Relaxed structures from a DFT study of these cases:
- interstitial N in Al2Ca (Fd-3m)
- interstitial N next to a vacancy of Ca in Al2Ca (Fd-3m)
- interstitial N next to a vacancy of Al in Al2Ca (Fd-3m)

They can include metastable forms and reference structures, such as a clean host or a free molecule. Learned potentials proposed many of the starting structures, and made any amorphous part.

A periodic cell (Al127Ca64N), relaxed in r2SCAN:
192
Lattice="0 -15.9674 0 -15.9674 0 0 0 0 -15.9674" pbc="T T T"
Ca -7.984 -15.964 -15.964
Ca -7.983 -7.982 -15.963
Ca -11.976 -3.998 -15.962
Al -10.991 -14.964 -14.964
Al -3.002 -14.976 -14.976
Al -8.985 -12.967 -14.961
Al -1.011 -12.982 -14.984
Al -14.97 -10.993 -14.979
Al -6.997 -10.977 -14.962
Al -12.972 -8.981 -14.959
Al -4.988 -8.985 -14.973
Al -2.996 -6.986 -14.971
Al -8.983 -4.991 -14.963
Al -0.999 -4.993 -14.971
Al -14.969 -3.005 -14.97
Al -6.989 -2.991 -14.967
Al -12.978 -1.009 -14.974
Al -4.991 -1 -14.97
Al -10.984 -7.003 -14.949
Ca -14.01 -14.014 -14.014
Ca -5.995 -13.973 -13.973
Ca -9.988 -9.979 -13.979
Ca -2.005 -9.985 -13.977
Ca -13.967 -6.004 -13.967
Ca -5.987 -5.987 -13.977
Ca -9.984 -1.998 -13.968
Ca -1.998 -2.002 -13.972
Al -8.985 -14.961 -12.967
Al -1.011 -14.984 -12.982
Al -11.033 -13.001 -13.001
Al -3.006 -12.981 -12.981
Al -13.013 -11.039 -13.01
Al -5.001 -10.98 -12.977
Al -14.986 -8.983 -12.991
Al -6.999 -8.981 -12.975
Al -8.982 -6.988 -12.978
Al -1.01 -6.988 -12.982
Al -10.982 -5.006 -12.967
Al -2.999 -4.993 -12.977
Al -12.972 -3.014 -12.97
Al -4.995 -2.992 -12.974
Al -14.973 -1.017 -12.974
Al -6.989 -0.996 -12.973
Ca -7.988 -11.971 -11.971
Ca -0.03 -12.005 -12.005
Ca -4.005 -7.985 -11.979
Ca -7.98 -3.984 -11.979
Ca -0.001 -4.003 -11.975
Ca -11.983 -0.003 -11.974
Ca -3.997 -0.002 -11.979
Ca -11.992 -8.046 -11.895
Al -14.97 -14.979 -10.993
Al -6.997 -14.962 -10.977
Al -13.013 -13.01 -11.039
Al -5.001 -12.977 -10.98
Al -3.018 -10.987 -10.987
Al -1.047 -8.981 -10.99
Al -15.013 -6.981 -11
Al -6.983 -6.985 -10.97
Al -12.953 -5.055 -10.963
Al -4.991 -4.983 -10.978
Al -10.979 -3 -10.976
Al -2.993 -2.993 -10.98
Al -8.985 -0.996 -10.976
Al -0.996 -1.006 -10.981
Al -8.942 -8.94 -10.934
Ca -14.155 -10.063 -10.063
Ca -9.988 -13.979 -9.979
Ca -2.005 -13.977 -9.985
Ca -6.005 -9.976 -9.976
Ca -2.012 -5.985 -9.983
Ca -9.924 -5.944 -9.982
Ca -13.964 -2.03 -9.977
Ca -5.987 -1.989 -9.981
Al -12.972 -14.959 -8.981
Al -4.988 -14.973 -8.985
Al -14.986 -12.991 -8.983
Al -6.999 -12.975 -8.981
Al -1.047 -10.99 -8.981
Al -3.016 -8.982 -8.982
Al -12.953 -7.009 -8.962
Al -4.985 -6.977 -8.98
Al -14.976 -5.032 -8.971
Al -6.967 -4.967 -8.976
Al -8.976 -2.981 -8.976
Al -0.996 -3.002 -8.985
Al -10.981 -1 -8.979
Al -2.989 -0.997 -8.986
Al -8.942 -10.934 -8.94
N -12.577 -8.926 -8.926
Al -10.712 -8.896 -8.896
Ca -7.983 -15.963 -7.982
Ca -4.005 -11.979 -7.985
Ca -11.992 -11.895 -8.046
Ca -0.061 -7.981 -7.981
Ca -11.962 -4.017 -7.979
Ca -3.988 -3.984 -7.984
Ca -15.964 -0.009 -7.986
Ca -7.927 -7.927 -7.927
Al -2.996 -14.971 -6.986
Al -10.984 -14.949 -7.003
Al -8.982 -12.978 -6.988
Al -1.01 -12.982 -6.988
Al -15.013 -11 -6.981
Al -6.983 -10.97 -6.985
Al -12.953 -8.962 -7.009
Al -4.985 -8.98 -6.977
Al -3.003 -6.98 -6.98
Al -8.948 -4.952 -6.958
Al -1.003 -4.988 -6.986
Al -14.963 -3.005 -6.986
Al -6.974 -2.978 -6.978
Al -12.97 -1.003 -6.993
Al -4.986 -0.996 -6.985
Al -10.903 -6.935 -6.935
Ca -13.967 -13.967 -6.004
Ca -5.987 -13.977 -5.987
Ca -2.012 -9.983 -5.985
Ca -13.973 -5.978 -5.978
Ca -5.969 -5.969 -5.969
Ca -9.977 -1.983 -5.985
Ca -1.994 -1.996 -5.986
Ca -9.924 -9.982 -5.944
Al -12.953 -10.963 -5.055
Al -8.983 -14.963 -4.991
Al -0.999 -14.971 -4.993
Al -10.982 -12.967 -5.006
Al -2.999 -12.977 -4.993
Al -4.991 -10.978 -4.983
Al -14.976 -8.971 -5.032
Al -6.967 -8.976 -4.967
Al -8.948 -6.958 -4.952
Al -1.003 -6.986 -4.988
Al -10.957 -4.97 -4.97
Al -2.992 -4.987 -4.987
Al -12.969 -2.991 -4.993
Al -4.983 -2.986 -4.983
Al -14.968 -0.999 -4.994
Al -6.984 -0.991 -4.987
Ca -11.976 -15.962 -3.998
Ca -7.98 -11.979 -3.984
Ca -0.001 -11.975 -4.003
Ca -11.962 -7.979 -4.017
Ca -3.988 -7.984 -3.984
Ca -7.968 -3.968 -3.968
Ca 0.001 -3.99 -3.99
Ca -3.992 -0.001 -3.991
Al -14.969 -14.97 -3.005
Al -6.989 -14.967 -2.991
Al -12.972 -12.97 -3.014
Al -4.995 -12.974 -2.992
Al -10.979 -10.976 -3
Al -2.993 -10.98 -2.993
Al -8.976 -8.976 -2.981
Al -0.996 -8.985 -3.002
Al -14.963 -6.986 -3.005
Al -6.974 -6.978 -2.978
Al -12.969 -4.993 -2.991
Al -4.983 -4.983 -2.986
Al -10.975 -2.99 -2.99
Al -2.993 -2.991 -2.991
Al -8.988 -0.987 -2.99
Al -0.996 -1 -2.995
Ca -9.984 -13.968 -1.998
Ca -1.998 -13.972 -2.002
Ca -13.964 -9.977 -2.03
Ca -5.987 -9.981 -1.989
Ca -9.977 -5.985 -1.983
Ca -1.994 -5.986 -1.996
Ca -13.968 -1.999 -1.999
Ca -5.987 -1.99 -1.99
Al -12.978 -14.974 -1.009
Al -4.991 -14.97 -1
Al -14.973 -12.974 -1.017
Al -6.989 -12.973 -0.996
Al -8.985 -10.976 -0.996
Al -0.996 -10.981 -1.006
Al -10.981 -8.979 -1
Al -2.989 -8.986 -0.997
Al -12.97 -6.993 -1.003
Al -4.986 -6.985 -0.996
Al -14.968 -4.994 -0.999
Al -6.984 -4.987 -0.991
Al -8.988 -2.99 -0.987
Al -0.996 -2.995 -1
Al -10.979 -0.99 -0.99
Al -2.995 -1 -1
Ca -11.983 -11.974 -0.003
Ca -3.997 -11.979 -0.002
Ca -15.964 -7.986 -0.009
Ca -3.992 -3.991 -0.001
Ca -0.009 -0.011 -0.011
